Computed values

| Crystal | Case | Method | Remark | Result |
|---|---|---|---|---|
| a-In–Ga–Zn–O with cation ratio In:Ga:Zn = 1:1:2 | O atom (bonded to 2 In and 1 Ga; 2.42 Å from the defect) at interstitial H (charge -1; as a hydroxyl; nearest metals Zn at 2.4 Å, In at 2.6 Å, In at 2.7 Å, Ga at 2.9 Å and Zn at 2.9 Å) | LAK on r2SCAN geometries | such values missed their lab check; a learned potential made the glass; it may ionize in a larger cell; metals trap two of the electrons, and in HSE06 such forms are almost never as stable as charge +1; includes a lasting rearrangement of the glass | C_Q (e²qQ/h) of ¹⁷O 3.88 MHz |
| amorphous In-Zn oxide (In:Zn = 2:1) | O atom (bonded to 3 In; 3.27 Å from the defect) at interstitial H (charge -1; as a hydroxyl; nearest metals Zn at 2.4 Å, In at 2.5 Å, Zn at 2.6 Å, In at 2.8 Å and In at 3.1 Å) | LAK on r2SCAN geometries | such values missed their lab check; a learned potential made the glass; metals trap two of the electrons, and in HSE06 such forms are almost never as stable as charge +1; includes a lasting rearrangement of the glass | C_Q (e²qQ/h) of ¹⁷O 4.00 MHz |
| non-crystalline Ga-Zn oxide of metal composition Ga:Zn = 2:1 | O atom (bonded to 2 Ga and 1 Zn at 1.83 to 1.99 Å) (the lower in coupling of 2 such), no defects, quench #4 | HSE06 on r2SCAN geometries | such values missed their lab check; a learned potential made the glass | C_Q (e²qQ/h) of ¹⁷O 4.65 MHz |
| a-In–Ga–Zn–O with cation ratio In:Ga:Zn = 2:3:1 | O atom (bonded to 1 In and 2 Ga; 2.96 Å from the defect) at interstitial H (charge -1; as a hydroxyl; nearest metals Ga at 2.4 Å, Ga at 2.8 Å, Zn at 2.8 Å, In at 2.9 Å and In at 3.1 Å) | HSE06 on r2SCAN geometries | such values missed their lab check; a learned potential made the glass; it may ionize in a larger cell; metals trap two of the electrons, and in HSE06 such forms are almost never as stable as charge +1; includes a lasting rearrangement of the glass | C_Q (e²qQ/h) of ¹⁷O 6.16 MHz |
| amorphous InGaZnO₄ with a low mass density of 4.75 g cm⁻³ | O atom (bonded to 2 In and 2 Zn; 2.73 Å from the defect) at an O vacancy holding two H (charge 0; as two H on metals; the missing O was bonded to 1 In and 3 Zn; nearest metals Zn at 1.8 Å, In at 1.9 Å, Zn at 2.0 Å, Zn at 3.2 Å and Zn at 3.2 Å) | HSE06 on r2SCAN geometries | such values missed their lab check; a learned potential made the glass; includes a lasting rearrangement of the glass | C_Q (e²qQ/h) of ¹⁷O -2.05 MHz |
| amorphous Ga-Zn oxide (Ga:Zn = 1:1) | O atom (bonded to 2 Ga and 1 Zn; 2.93 Å from the defect) at an O vacancy holding two H (charge +2; as one H on metal and a hydroxyl; the missing O was bonded to 2 Ga and 1 Zn; nearest metals Ga at 1.8 Å, Zn at 2.2 Å, Ga at 2.9 Å, Zn at 3.1 Å and Ga at 3.2 Å) | HSE06 on r2SCAN geometries | such values missed their lab check; a learned potential made the glass | C_Q (e²qQ/h) of ¹⁷O 5.16 MHz |
| amorphous In-Ga-Zn oxide (In:Ga:Zn = 2:1:3) | O atom (bonded to 1 In and 2 Zn; to 1 In and 3 Zn without the defect; 3.08 Å from the defect) at an O vacancy (charge 0; the missing O was bonded to 2 In and 2 Zn; nearest metals In at 1.3 Å, Zn at 2.1 Å, In at 2.4 Å, Zn at 3.1 Å and Zn at 3.1 Å) | HSE06 on r2SCAN geometries | such values missed their lab check; a learned potential made the glass | C_Q (e²qQ/h) of ¹⁷O 4.98 MHz |
| a-In–Ga–Zn–O with cation ratio In:Ga:Zn = 2:1:1 | O atom (bonded to 2 In, 1 Ga and 1 Zn; 3.35 Å from the defect) at an O vacancy holding two H (charge 0; as two H on metals; the missing O was bonded to 3 In; nearest metals In at 1.9 Å, In at 2.1 Å, In at 2.3 Å, In at 3.1 Å and Ga at 3.4 Å) | HSE06 on r2SCAN geometries | such values missed their lab check; a learned potential made the glass | C_Q (e²qQ/h) of ¹⁷O -2.57 MHz |
| amorphous In-Ga oxide (In:Ga = 2:1) | O atom (bonded to 3 Ga; 2.70 Å from the defect) at an O vacancy holding one H (charge +1; as H on metal; the missing O was bonded to 2 In and 2 Ga; nearest metals Ga at 1.8 Å, Ga at 2.6 Å, In at 2.7 Å, Ga at 3.5 Å and Ga at 3.5 Å) | HSE06 on r2SCAN geometries | such values missed their lab check; a learned potential made the glass; includes a lasting rearrangement of the glass | C_Q (e²qQ/h) of ¹⁷O 5.19 MHz |
| amorphous In-Ga-Zn oxide (In:Ga:Zn = 10:1:1) | O atom (bonded to 3 In and 1 Ga; to 4 In without the defect; 1.72 Å from the defect) at an O vacancy (charge +2; the missing O was bonded to 2 In and 1 Ga; nearest metals Ga at 1.3 Å, In at 2.4 Å, In at 2.5 Å, Zn at 2.9 Å and In at 3.3 Å) | LAK on r2SCAN geometries | such values missed their lab check; a learned potential made the glass; includes a lasting rearrangement of the glass | C_Q (e²qQ/h) of ¹⁷O 3.60 MHz |
| a-In–Ga–Zn–O with cation ratio In:Ga:Zn = 1:4:1 | O atom (bonded to 1 In and 2 Ga; 3.49 Å from the defect) at interstitial H (charge +1; as a hydroxyl; nearest metals Zn at 2.4 Å, In at 2.7 Å, In at 2.8 Å, Zn at 2.9 Å and Ga at 3.2 Å) | LAK on r2SCAN geometries | such values missed their lab check; a learned potential made the glass | C_Q (e²qQ/h) of ¹⁷O 4.45 MHz |
| amorphous In-Ga oxide (In:Ga = 1:2) | O atom (bonded to 2 In and 1 Ga; 3.07 Å from the defect) at an O vacancy holding one H (charge +1; as H on metal; the missing O was bonded to 2 In and 1 Ga; nearest metals Ga at 1.9 Å, In at 2.7 Å, Ga at 3.0 Å, Ga at 3.2 Å and In at 3.2 Å) | HSE06 on r2SCAN geometries | such values missed their lab check; a learned potential made the glass | C_Q (e²qQ/h) of ¹⁷O 6.17 MHz |
| a-In–Ga–Zn–O with cation ratio In:Ga:Zn = 5:1:3 | O atom (bonded to 3 In and 1 Zn; to 3 In without the defect; 2.98 Å from the defect) at an O vacancy holding one H (charge -1; as H on metal; the missing O was bonded to 2 In and 2 Zn; nearest metals In at 1.6 Å, In at 2.0 Å, Zn at 2.1 Å, Zn at 3.2 Å and Zn at 3.5 Å) | LAK on r2SCAN geometries | such values missed their lab check; a learned potential made the glass; metals trap two of the electrons, and in HSE06 such forms are almost never as stable as charge +1 | C_Q (e²qQ/h) of ¹⁷O 3.07 MHz |
| amorphous In-Ga oxide (In:Ga = 3:1) | O atom (bonded to 3 In and 1 Ga at 1.92 to 2.33 Å), defect-free, quenched sample 6 | r2SCAN | such values missed their lab check; a learned potential made the glass; the sign means little, as η is near 1 | C_Q (e²qQ/h) of ¹⁷O -1.37 MHz; EFG asymmetry parameter η 0.95 |
| a-In–Ga–Zn–O with cation ratio In:Ga:Zn = 5:1:6 | O atom (bonded to 1 In and 3 Zn; 2.88 Å from the defect) at an O vacancy (charge +2; the missing O was bonded to 2 In and 2 Zn; nearest metals Zn at 2.1 Å, In at 2.2 Å, In at 2.6 Å, Zn at 2.8 Å and Zn at 3.1 Å) | HSE06 on r2SCAN geometries | such values missed their lab check; a learned potential made the glass | C_Q (e²qQ/h) of ¹⁷O 3.42 MHz |
| Ga₂O₃ (amorphous) | O atom (bonded to 3 Ga; 2.55 Å from the defect) at an O vacancy holding one H (charge +1; as H on metal; the missing O was bonded to 3 Ga; nearest metals Ga at 1.9 Å, Ga at 2.2 Å, Ga at 2.6 Å, Ga at 2.7 Å and Ga at 2.9 Å) | LAK on r2SCAN geometries | such values missed their lab check; a learned potential made the glass | C_Q (e²qQ/h) of ¹⁷O 4.73 MHz |
| non-crystalline In-Zn oxide of metal composition In:Zn = 1:5 | O atom (bonded to 2 In and 2 Zn; 3.99 Å from the defect) at an O vacancy (charge 0; the missing O was bonded to 1 In and 3 Zn; nearest metals Zn at 1.7 Å, Zn at 1.9 Å, Zn at 2.0 Å, In at 2.6 Å and Zn at 3.1 Å) | r2SCAN | such values missed their lab check; a learned potential made the glass; it may ionize in a larger cell | C_Q (e²qQ/h) of ¹⁷O -2.62 MHz; EFG asymmetry parameter η 0.52 |
| In₂O₃ (amorphous) | O atom (bonded to 3 In at 2.06 to 2.12 Å) (the lower in coupling of 2 such), no defects, quench #6 | r2SCAN | such values missed their lab check; a learned potential made the glass | C_Q (e²qQ/h) of ¹⁷O 4.97 MHz; EFG asymmetry parameter η 0.65 |
| non-crystalline In-Ga oxide of metal composition In:Ga = 1:5 | O atom (bonded to 1 In and 2 Ga at 1.84 to 2.33 Å), no defects, quench #3 | HSE06 on r2SCAN geometries | such values missed their lab check; a learned potential made the glass | C_Q (e²qQ/h) of ¹⁷O 5.58 MHz |
| a-In–Ga–Zn–O with cation ratio In:Ga:Zn = 1:3:2 | O atom (bonded to 1 In, 2 Ga and 1 Zn; 3.99 Å from the defect) at interstitial H (charge +1; as a hydroxyl; nearest metals Zn at 2.2 Å, Zn at 2.4 Å, In at 2.6 Å, Zn at 2.6 Å and Ga at 2.9 Å) | LAK on r2SCAN geometries | such values missed their lab check; a learned potential made the glass; the sign means little, as η is near 1 | C_Q (e²qQ/h) of ¹⁷O -2.01 MHz |
| non-crystalline In-Zn oxide of metal composition In:Zn = 1:3 | O atom (bonded to 2 In and 2 Zn; 2.98 Å from the defect) at interstitial H (charge +1; as a hydroxyl; nearest metals Zn at 2.3 Å, Zn at 2.4 Å, In at 2.6 Å, In at 2.8 Å and In at 2.9 Å) | r2SCAN | such values missed their lab check; a learned potential made the glass | C_Q (e²qQ/h) of ¹⁷O -2.35 MHz; EFG asymmetry parameter η 0.88 |
| non-crystalline In-Zn oxide of metal composition In:Zn = 5:1 | O atom (bonded to 4 In; 2.41 Å from the defect) at interstitial H (charge -1; as H on metal; nearest metals In at 1.9 Å, In at 2.0 Å, In at 2.9 Å, Zn at 3.1 Å and Zn at 3.4 Å) | r2SCAN | such values missed their lab check; a learned potential made the glass; usually not the lowest form at this charge; the sign means little, as η is near 1 | C_Q (e²qQ/h) of ¹⁷O 0.88 MHz; EFG asymmetry parameter η 0.91 |
| amorphous In-Ga-Zn oxide (In:Ga:Zn = 1:2:1) | O atom (bonded to 1 In, 1 Ga and 1 Zn; 2.73 Å from the defect) at an O vacancy holding one H (charge +1; as H on metal; the missing O was bonded to 2 Ga and 1 Zn; nearest metals Ga at 1.7 Å, Zn at 2.2 Å, Ga at 2.9 Å, Ga at 3.0 Å and Zn at 3.3 Å) | HSE06 on r2SCAN geometries | such values missed their lab check; a learned potential made the glass; includes a lasting rearrangement of the glass | C_Q (e²qQ/h) of ¹⁷O 5.94 MHz |
| non-crystalline In-Zn oxide of metal composition In:Zn = 1:1 | O atom (bonded to 2 In and 2 Zn at 2.05 to 2.12 Å), no defects, quench #5 | r2SCAN | such values missed their lab check; a learned potential made the glass | C_Q (e²qQ/h) of ¹⁷O -2.95 MHz; EFG asymmetry parameter η 0.72 |
| non-crystalline Ga-Zn oxide of metal composition Ga:Zn = 5:1 | O atom (bonded to 3 Ga; 3.30 Å from the defect) at an O vacancy (charge 0; the missing O was bonded to 3 Ga and 1 Zn; nearest metals Ga at 1.4 Å, Ga at 1.8 Å, Zn at 2.6 Å, Ga at 2.8 Å and Ga at 3.5 Å) | HSE06 on r2SCAN geometries | such values missed their lab check; a learned potential made the glass; includes a lasting rearrangement of the glass | C_Q (e²qQ/h) of ¹⁷O 7.11 MHz |
| a-In–Ga–Zn–O with cation ratio In:Ga:Zn = 3:2:1 | O atom (bonded to 2 Ga and 1 Zn; to 1 In, 2 Ga and 1 Zn without the defect; 2.62 Å from the defect) at an O vacancy holding two H (charge 0; as two H on metals; the missing O was bonded to 2 In, 1 Ga and 1 Zn; nearest metals Zn at 1.7 Å, Ga at 2.0 Å, In at 2.8 Å, In at 2.8 Å and In at 3.2 Å) | HSE06 on r2SCAN geometries | such values missed their lab check; a learned potential made the glass; includes a lasting rearrangement of the glass | C_Q (e²qQ/h) of ¹⁷O 5.05 MHz |
| amorphous In-Ga-Zn oxide (In:Ga:Zn = 3:1:1) | O atom (bonded to 2 In and 2 Zn; 2.59 Å from the defect) at an O vacancy (charge 0; the missing O was bonded to 2 In and 2 Zn; nearest metals In at 1.6 Å, In at 1.8 Å, Zn at 2.3 Å, Zn at 2.5 Å and Zn at 3.2 Å) | LAK on r2SCAN geometries | such values missed their lab check; a learned potential made the glass; includes a lasting rearrangement of the glass | C_Q (e²qQ/h) of ¹⁷O -1.87 MHz |
| amorphous In-Ga-Zn oxide (In:Ga:Zn = 4:1:1) | O atom (bonded to 2 In and 1 Ga; 3.01 Å from the defect) at an O vacancy with one H 4.0 Å away (charge -1; as H on metal; the missing O was bonded to 4 In; the metals nearest to the vacant site are In at 1.7 Å, In at 1.9 Å, In at 2.0 Å, Zn at 3.7 Å and Ga at 3.8 Å) | HSE06 on r2SCAN geometries | such values missed their lab check; a learned potential made the glass; metals trap two of the electrons, and in HSE06 such forms are almost never as stable as charge +1 | C_Q (e²qQ/h) of ¹⁷O 5.42 MHz |
| amorphous Ga-Zn oxide (Ga:Zn = 1:5) | O atom (bonded to 1 Ga and 3 Zn at 1.89 to 2.23 Å), defect-free, quenched sample 3 | r2SCAN | such values missed their lab check; a learned potential made the glass | C_Q (e²qQ/h) of ¹⁷O 2.69 MHz; EFG asymmetry parameter η 0.42 |
| non-crystalline In-Zn oxide of metal composition In:Zn = 1:2 | O atom (bonded to 2 In and 2 Zn; 3.64 Å from the defect) at interstitial H (charge +1; as a hydroxyl; nearest metals In at 2.5 Å, In at 2.5 Å, In at 2.6 Å, In at 2.7 Å and In at 3.5 Å) | HSE06 on r2SCAN geometries | such values missed their lab check; a learned potential made the glass; includes a lasting rearrangement of the glass | C_Q (e²qQ/h) of ¹⁷O 1.96 MHz |
| a-In–Ga–Zn–O with cation ratio In:Ga:Zn = 3:1:2 | O atom (bonded to 3 In and 1 Zn; 2.02 Å from the defect) at interstitial H (charge -1; as a hydroxyl; nearest metals Ga at 2.3 Å, In at 2.6 Å, In at 2.8 Å, In at 2.8 Å and Ga at 3.0 Å) | r2SCAN | such values missed their lab check; a learned potential made the glass; it may ionize in a larger cell; metals trap two of the electrons, and in HSE06 such forms are almost never as stable as charge +1 | C_Q (e²qQ/h) of ¹⁷O 3.60 MHz; EFG asymmetry parameter η 0.56 |
| non-crystalline In-Ga oxide of metal composition In:Ga = 1:1 | O atom (bonded to 3 In and 1 Ga; 2.98 Å from the defect) at interstitial H (charge -1; as H on metal; nearest metals Ga at 1.7 Å, In at 1.8 Å, Ga at 2.7 Å, In at 3.1 Å and Ga at 3.3 Å) | r2SCAN | such values missed their lab check; a learned potential made the glass; usually not the lowest form at this charge; includes a lasting rearrangement of the glass | C_Q (e²qQ/h) of ¹⁷O 1.96 MHz; EFG asymmetry parameter η 0.88 |